First-principles data

Tl2ScSe2 (R-3m) / PBE / formation energy: -0.96 eV/atom
TlScS2 (R-3m) / r²SCAN+rVV10 / formation energy: -1.60 eV/atom
BeCl2 (P-4m2) / r²SCAN+rVV10 / formation energy: -1.68 eV/atom; vs expt.: BeCl2 (α): formation enthalpy -490.4 kJ/mol (298 K)
Rb2H (R-3m) / r²SCAN+rVV10 / formation energy: -0.12 eV/atom
BiPtI (P3m1) / r²SCAN+D4 / formation energy: -0.24 eV/atom
Ca3MgN (P63/mmc) / r²SCAN+rVV10 / formation energy: -0.56 eV/atom
In2Te5(I) / r²SCAN+rVV10 / formation energy: -0.31 eV/atom; vs expt.: In2Te5 (phase not stated): formation enthalpy -175.3 kJ/mol (298.15 K)
CaBeAl2Si (I4mm) / r2SCAN / formation energy: -0.29 eV/atom
Pb2ThO4 (I4/mmm) / r²SCAN+rVV10 / formation energy: -2.51 eV/atom
Cs2Ag2ZrTe4 (P42/mcm) / r2SCAN / formation energy: -0.96 eV/atom
NdSbO4 (P21/c) / r2SCAN / formation energy: -2.55 eV/atom
ZrRuH3 (Pm-3m) / r2SCAN / formation energy: -0.23 eV/atom